PBE gives Mg7Mn (space group #225) (with the lattice vectors of Mg7Ti) a DOS within ~0.2 eV of EF of 0.685 states/eV per atom, an electron spin polarization in an energy window around EF of -37.39 % and a largest on-site spin moment of 3.779 μ_B. PBE gives NbCu (space group R-3m) a DOS within ~0.2 eV of EF of 0.857 states/eV per atom and an avg. Fermi velocity vF of 5.354 10⁵ m/s. LDA gives Ac2ZnSn (space group Fm-3m) a DOS within ~0.2 eV of EF of 0.855 states/eV per atom and an avg. Fermi velocity vF of 3.733 10⁵ m/s. RPBE predicts that B1 InP has a DOS within ~0.2 eV of EF of 0.563 states/eV per atom and an avg. Fermi velocity vF of 6.917 10⁵ m/s. vdW-DF-cx predicts that GeZn2PSb (space group #99) (at p = 1.5 GPa) has a DOS within ~0.2 eV of EF of 0.321 states/eV per atom. PBEsol predicts that CsHfBr3 (space group #194) has a DOS within ~0.2 eV of EF of 0.445 states/eV per atom. r2SCAN predicts that Hf2CoPtSi4 (space group #6) has a DOS within ~0.2 eV of EF of 0.373 states/eV per atom. RPBE predicts that Ca3La3CdPb (space group #166) has a DOS within ~0.2 eV of EF of 1.089 states/eV per atom. PBEsol gives Li3Ag (space group #225) (under biaxial strain of +1.6% in the (001) plane) a DOS within ~0.2 eV of EF of 0.371 states/eV per atom, an avg. Fermi velocity vF of 7.576 10⁵ m/s, a strain energy of 0.365 meV atom⁻¹ and a mean in-plane stress (negative in compression) of 0.235 GPa. PBE gives HgAlO2 (space group R-3m) (at 4 GPa) a DOS within ~0.2 eV of EF of 0.349 states/eV per atom and an avg. Fermi velocity vF of 3.755 10⁵ m/s. PBE predicts that Al (space group Fm-3m) (at 3 GPa) has a DOS within ~0.2 eV of EF of 0.376 states/eV per atom and an avg. Fermi velocity vF of 14.76 10⁵ m/s. WC gives a 2D form of NbSeTe a DOS within ~0.2 eV of EF of 1.020 states/eV per atom. PBE gives CoNiGeSi (space group #6) a DOS within ~0.2 eV of EF of 0.413 states/eV per atom. PBE gives AuSn8Sb (space group #21) (under biaxial strain of +1.5% in the (001) plane) a DOS within ~0.2 eV of EF of 0.491 states/eV per atom, a strain energy of 2.395 meV atom⁻¹ and a mean in-plane stress (negative in compression) of 0.884 GPa. WC predicts that Cu4CoPtNi2 (space group #123) has a DOS within ~0.2 eV of EF of 1.220 states/eV per atom, an electron spin polarization in an energy window around EF of -63.62 % and a largest on-site spin moment of 1.649 μ_B. PBEsol gives Fe3Ni2 (space group #123) (+2% (001) biaxial strain, out-of-plane dimension fixed) a DOS within ~0.2 eV of EF of 0.696 states/eV per atom, an electron spin polarization in an energy window around EF of -33.10 %, a largest on-site spin moment of 2.597 μ_B and a mean in-plane stress (negative in compression) of 7.162 GPa. In experiments on unstrained Fe0.6Ni0.4 (alloy, Fm-3m), the ordered moment is 2.44 μB (polycrystal, for Fe, 298 K, disordered, neutron scattering). PBEsol predicts that TaWTi2Si4 (space group #25) (under biaxial strain of +1% in the (100) plane) has a DOS within ~0.2 eV of EF of 0.484 states/eV per atom, a strain energy of 2.397 meV atom⁻¹ and a mean in-plane stress (negative in compression) of 2.439 GPa. LDA predicts that NbGe2 (space group #139) (at p = 9 GPa) has a DOS within ~0.2 eV of EF of 0.291 states/eV per atom and an avg. Fermi velocity vF of 7.232 10⁵ m/s. LDA predicts that B2 AuCd (space group Pm-3m) has a DOS within ~0.2 eV of EF of 0.232 states/eV per atom and an avg. Fermi velocity vF of 15.58 10⁵ m/s. AM05 predicts that HfRu2N3 (space group #164) has a DOS within ~0.2 eV of EF of 0.597 states/eV per atom. MS2 predicts that ReMoO6 (space group #123) (under biaxial strain of +2.4% in the (001) plane) has a DOS within ~0.2 eV of EF of 0.166 states/eV per atom. LAK gives SnZn3Te4 (space group #123) (remark: doubtful) a DOS within ~0.2 eV of EF of 0.258 states/eV per atom. LDA gives ZrTiN (space group #31) a DOS within ~0.2 eV of EF of 0.528 states/eV per atom. PBE gives FeCr2S2Se2 (space group #12) a DOS within ~0.2 eV of EF of 0.547 states/eV per atom, an electron spin polarization in an energy window around EF of 82.51 % and a largest on-site spin moment of 2.992 μ_B.